Computed values

We ran r2SCAN on an O atom (bonded to 2 In and 2 Zn; 2.76 Å from the defect) at an O vacancy (charge +2; the missing O was bonded to 3 In and 1 Zn; nearest metals In at 2.1 Å, Zn at 2.5 Å, In at 2.6 Å, In at 2.6 Å and In at 3.5 Å) in amorphous In-Zn mixed oxide with a molar In-to-Zn ratio of 1:1 (remark: not checked against measurements; a learned potential made the glass; includes a lasting rearrangement of the glass; without the cell's charged background, about 0.2 eV higher per unit of positive charge; with the core hole its sign may differ) and found that its initial-state O 1s binding-energy shift (relative to its element's mean in the defect-free film) is 0.30 eV and its initial-state O 1s binding-energy shift (relative to the same atom without the defect) is 0.14 eV.

When an O atom (bonded to 2 In, 1 Ga and 1 Zn; 2.94 Å from the defect) at an O vacancy holding one H (charge +1; as H on metal; the missing O was bonded to 1 In, 1 Ga and 1 Zn; nearest metals Zn at 1.9 Å, Ga at 2.0 Å, In at 2.2 Å, Ga at 2.6 Å and Ga at 2.9 Å) in amorphous InGaZnO4 is calculated with r2SCAN (remark: not checked against measurements; a learned potential made the glass; without the cell's charged background, about 0.2 eV higher per unit of positive charge; with the core hole its sign may differ), the initial-state O 1s binding-energy shift (relative to its element's mean in the defect-free film) is 0.44 eV and the initial-state O 1s binding-energy shift (relative to the same atom without the defect) is 0.09 eV.

When an O atom (bonded to 4 In; 3.32 Å from the defect) at an O vacancy (charge 0; the missing O was bonded to 3 In; nearest metals In at 1.9 Å, In at 2.4 Å, In at 3.1 Å, In at 3.7 Å and In at 3.8 Å) in amorphous In2O3 is calculated with r2SCAN (remark: not checked against measurements; a learned potential made the glass; the structure isn't a minimum in HSE06; it may ionize in a larger cell; includes a lasting rearrangement of the glass; with the core hole its sign may differ), the initial-state O 1s binding-energy shift (relative to its element's mean in the defect-free film) is 0.65 eV and the initial-state O 1s binding-energy shift (relative to the same atom without the defect) is -0.05 eV.

When an O atom (bonded to 2 In and 1 Ga; 3.02 Å from the defect) at interstitial H (charge -1; as a hydroxyl; nearest metals Zn at 2.5 Å, Zn at 2.6 Å, Ga at 2.9 Å, In at 3.4 Å and Ga at 3.5 Å) in non-crystalline In–Ga–Zn oxide with [In]:[Ga]:[Zn] = 1:1:2 is calculated with r2SCAN (remark: not checked against measurements; a learned potential made the glass; metals trap two of the electrons, and in HSE06 such forms are almost never as stable as charge +1; without the cell's charged background, about 0.2 eV higher per unit of positive charge; with the core hole its sign may differ), the initial-state O 1s binding-energy shift (relative to its element's mean in the defect-free film) is 0.14 eV and the initial-state O 1s binding-energy shift (relative to the same atom without the defect) is -0.08 eV.

When an O atom (bonded to 3 In and 1 Ga; 2.75 Å from the defect) at an O vacancy holding two H (charge 0; as two H on metals; the missing O was bonded to 2 In, 1 Ga and 1 Zn; nearest metals In at 2.1 Å, In at 2.1 Å, Ga at 2.3 Å, Zn at 2.8 Å and Ga at 3.3 Å) in non-crystalline In–Ga–Zn oxide with [In]:[Ga]:[Zn] = 3:1:2 is calculated with r2SCAN (remark: not checked against measurements; a learned potential made the glass; includes a lasting rearrangement of the glass; with the core hole its sign may differ), the initial-state O 1s binding-energy shift (relative to its element's mean in the defect-free film) is 0.16 eV and the initial-state O 1s binding-energy shift (relative to the same atom without the defect) is -0.08 eV.

We ran r2SCAN on an O atom (bonded to 3 Ga; 3.52 Å from the defect) at an O vacancy (charge +2; the missing O was bonded to 3 Ga; nearest metals Ga at 1.8 Å, Ga at 2.2 Å, Ga at 2.4 Å, Ga at 2.4 Å and Ga at 3.2 Å) in amorphous Ga2O3 (remark: not checked against measurements; a learned potential made the glass; includes a lasting rearrangement of the glass; without the cell's charged background, about 0.2 eV higher per unit of positive charge; with the core hole its sign may differ) and found that its initial-state O 1s binding-energy shift (relative to its element's mean in the defect-free film) is 0.07 eV and its initial-state O 1s binding-energy shift (relative to the same atom without the defect) is 0.07 eV.

When an O atom (bonded to 1 In, 1 Ga and 1 Zn; 2.64 Å from the defect) at interstitial H (charge -1; as a hydroxyl; nearest metals Ga at 2.2 Å, Zn at 2.2 Å, Ga at 2.5 Å, Zn at 2.6 Å and In at 3.1 Å) in non-crystalline In–Ga–Zn oxide with [In]:[Ga]:[Zn] = 4:2:3 is calculated with r2SCAN (remark: not checked against measurements; a learned potential made the glass; metals trap two of the electrons, and in HSE06 such forms are almost never as stable as charge +1; includes a lasting rearrangement of the glass; without the cell's charged background, about 0.2 eV higher per unit of positive charge; with the core hole its sign may differ), the initial-state O 1s binding-energy shift (relative to its element's mean in the defect-free film) is -0.35 eV and the initial-state O 1s binding-energy shift (relative to the same atom without the defect) is -0.31 eV.

We ran r2SCAN on an O atom (bonded to 1 In and 3 Zn; 3.91 Å from the defect) at an O vacancy (charge +2; the missing O was bonded to 4 Zn; nearest metals Zn at 2.0 Å, Zn at 2.4 Å, Zn at 2.4 Å, Zn at 2.5 Å and Zn at 3.2 Å) in amorphous In-Zn mixed oxide with a molar In-to-Zn ratio of 1:5 (remark: not checked against measurements; a learned potential made the glass; includes a lasting rearrangement of the glass; without the cell's charged background, about 0.2 eV higher per unit of positive charge; with the core hole its sign may differ) and found that its initial-state O 1s binding-energy shift (relative to its element's mean in the defect-free film) is 0.05 eV and its initial-state O 1s binding-energy shift (relative to the same atom without the defect) is 0.44 eV.

We ran r2SCAN on an O atom (neighbours Ga at 1.94 Å (which has 6 O), In at 2.06 Å (6 O), In at 2.12 Å (6 O)) in amorphous In-Ga mixed oxide with a molar In-to-Ga ratio of 3:1 (undefected host, quenched structure no. 4) (remark: not checked against measurements; a learned potential made the glass) and found that its initial-state O 1s binding-energy shift (relative to its element's mean in the defect-free film) is -0.39 eV.

We ran r2SCAN on an O atom (bonded to 3 In and 1 Ga; 2.41 Å from the defect) at an O vacancy (charge 0; the missing O was bonded to 2 In and 1 Ga; nearest metals In at 1.6 Å, In at 1.8 Å, Ga at 2.8 Å, In at 3.2 Å and In at 3.9 Å) in non-crystalline In–Ga–Zn oxide with [In]:[Ga]:[Zn] = 4:1:1 (remark: not checked against measurements; a learned potential made the glass; includes a lasting rearrangement of the glass; with the core hole its sign may differ) and found that its initial-state O 1s binding-energy shift (relative to its element's mean in the defect-free film) is 0.31 eV and its initial-state O 1s binding-energy shift (relative to the same atom without the defect) is 0.37 eV.

We ran r2SCAN on an O atom (bonded to 3 In and 1 Zn; 3.32 Å from the defect) at an O vacancy holding one H (charge +1; as H on metal; the missing O was bonded to 2 In and 2 Zn; nearest metals Zn at 2.0 Å, In at 2.1 Å, In at 2.4 Å, Zn at 2.6 Å and Zn at 3.1 Å) in non-crystalline In–Ga–Zn oxide with [In]:[Ga]:[Zn] = 3:1:1 (remark: not checked against measurements; a learned potential made the glass; without the cell's charged background, about 0.2 eV higher per unit of positive charge; with the core hole its sign may differ) and found that its initial-state O 1s binding-energy shift (relative to its element's mean in the defect-free film) is -0.14 eV and its initial-state O 1s binding-energy shift (relative to the same atom without the defect) is 0.05 eV.

When an O atom (bonded to 3 In and 1 Zn; 3.06 Å from the defect) at an O vacancy (charge 0; the missing O was bonded to 3 In; nearest metals In at 2.0 Å, Zn at 2.2 Å, In at 2.4 Å, In at 2.5 Å and In at 2.9 Å) in amorphous In-Ga-Zn oxide (In:Ga:Zn = 5:1:3) is calculated with r2SCAN (remark: not checked against measurements; a learned potential made the glass; the structure isn't a minimum in HSE06; it may ionize in a larger cell; with the core hole its sign may differ), the initial-state O 1s binding-energy shift (relative to its element's mean in the defect-free film) is -0.24 eV and the initial-state O 1s binding-energy shift (relative to the same atom without the defect) is -0.01 eV.